DFT results

Q: What does r2SCAN+rVV10 give for a tungsten-on-cadmium substitution in stannite CdCu₂SiTe₄ (I4̄2m) (1 of 4 replaced) (remark: doubtful: the moment doesn't fit the electron count, so bands are partly filled on this k-mesh)?
A: The calculated highest occupied to lowest unoccupied eigenvalue gap is 0.000 eV.

Task: estimate the HISS result for CrCa₂PO₇ (Cm).
Answer: calculated highest occupied to lowest unoccupied eigenvalue gap 3.360 eV and maximum site-projected spin moment 0.850 μB

Task: estimate the DD-r2SCANH result for Mo substituting for Ta in KGeTaS5 (P-1) (1 in 6).
Answer: calculated highest occupied to lowest unoccupied eigenvalue gap 1.338 eV, total magnetization of the cell 1 μB and maximum site-projected spin moment 0.742 μB

Q: What does HSE06 give for a lead-on-arsenic substitution (5-fold site) in LaAs₅ (P2₁/m) (1 of 30 replaced)?
A: The calculated highest occupied to lowest unoccupied eigenvalue gap is 0.000 eV.

Task: estimate the r2SCAN+D3(BJ) result for GaIn₃PSb₃ (P1).
Answer: calculated highest occupied to lowest unoccupied eigenvalue gap 0.091 eV

Q: What does HSE06 give for Cr substituting for Nb in NbAs2 (C2/m) (16.7% Cr) (remark: doubtful: the moment doesn't fit the electron count, so bands are partly filled on this k-mesh)?
A: The calculated highest occupied to lowest unoccupied eigenvalue gap is 0.000 eV, the total magnetization of the cell is 1.506 μB and the maximum site-projected spin moment is 2.944 μB.

Task: estimate the vdW-DF-cx result for a neutral indium monovacancy (site 2 of 5) in GaIn₅Se₆ (P3m1) (36-atom host supercell).
Answer: calculated highest occupied to lowest unoccupied eigenvalue gap 0.000 eV

Task: estimate the r2SCAN result for a neutral H interstitial in BaCoTaO5 (C2/c) (32-atom cell).
Answer: calculated highest occupied to lowest unoccupied eigenvalue gap 0.139 eV

Q: What does DSH give for a neutral molybdenum monovacancy in MoW₂Se₂Te₄ (P3m1) (36-atom host supercell) (remark: doubtful)?
A: The calculated highest occupied to lowest unoccupied eigenvalue gap is 0.159 eV.

Q: What does r2SCAN give for a lead-on-tin substitution (next to 1 Ge, 1 Si and 2 Sn) in Sn₃Ge₅Si₆ (P1) (1 of 6 replaced)?
A: The calculated highest occupied to lowest unoccupied eigenvalue gap is 0.000 eV.

Task: estimate the N12 result for a neutral Cl vacancy in Ba2NiTe4O10Cl2 (P-1) (38-atom cell).
Answer: calculated highest occupied to lowest unoccupied eigenvalue gap 0.021 eV

Q: What does SCAN+rVV10 give for In₂AsBi (P4̄m2)?
A: The calculated highest occupied to lowest unoccupied eigenvalue gap is 0.000 eV.

Task: estimate the r2SCAN+D3(BJ)-ATM result for neutral antisite arsenic on the phosphorus sublattice (site 2 of 2) in In₅NP₂As₂ (Cm) (30-atom host supercell).
Answer: calculated highest occupied to lowest unoccupied eigenvalue gap 0.000 eV

Task: estimate the HISS result for neutral antisite manganese on the nickel sublattice in NiMnBi₂O₆ (P2₁/c) (40-atom host supercell).
Answer: calculated highest occupied to lowest unoccupied eigenvalue gap 0.855 eV, total magnetization of the cell 23 μB and maximum site-projected spin moment 4.156 μB

Task: estimate the r2SCAN+D3(BJ)-ATM result for a nitrogen-on-oxygen substitution (6-fold site) in Ca₄O₃F₂ (C2/m) (1 of 9 replaced).
Answer: calculated highest occupied to lowest unoccupied eigenvalue gap 1.223 eV

Task: estimate the vdW-DF-cx result for GaIn₃Sb₄ (Pmm2).
Answer: calculated highest occupied to lowest unoccupied eigenvalue gap 0.018 eV

Q: What does HSE06 give for S substituting for O (site 3 of 6) in BaV3O8 (P21/m) (1 in 32)?
A: The calculated highest occupied to lowest unoccupied eigenvalue gap is 2.747 eV, the total magnetization of the cell is 4 μB and the maximum site-projected spin moment is 0.769 μB.

Q: What does r2SCAN give for a silver-on-indium substitution in cubic InN (1 of 16 replaced)?
A: The calculated highest occupied to lowest unoccupied eigenvalue gap is 0.000 eV.

Q: What does HSE06 give for a tin-on-iodine substitution (site 3 of 4) in PdBaI₄O₁₂ (P1) (8.33% Sn doping)?
A: The calculated highest occupied to lowest unoccupied eigenvalue gap is 1.868 eV, the total magnetization of the cell is 1 μB and the maximum site-projected spin moment is 0.420 μB.

Task: estimate the HSE06 result for a tin-on-gallium substitution (site 1 of 8) in Ga₈P₂As₃Sb₃ (Pm) (1 of 16 replaced).
Answer: calculated highest occupied to lowest unoccupied eigenvalue gap 0.000 eV

Task: estimate the DD-r2SCANH result for an antimony-on-silicon substitution (site 5 of 5) in CaSi₂O₅ (P1̄) (1 of 8 replaced).
Answer: calculated highest occupied to lowest unoccupied eigenvalue gap 3.711 eV, total magnetization of the cell 1 μB and maximum site-projected spin moment 0.248 μB

Task: estimate the HSE06 result for a neutral F vacancy (site 1 of 6) in Ag3SbF12 (P-1) (32-atom cell).
Answer: calculated highest occupied to lowest unoccupied eigenvalue gap 1.566 eV, total magnetization of the cell 1 μB and maximum site-projected spin moment 0.624 μB

Q: What does r2SCAN+rVV10 give for a sheet of In₂ZnS₄?
A: The calculated highest occupied to lowest unoccupied eigenvalue gap is 0.000 eV.

Q: What does HSE03 give for CuSO₃ (C2/m)?
A: The calculated highest occupied to lowest unoccupied eigenvalue gap is 2.320 eV and the maximum site-projected spin moment is 0.721 μB.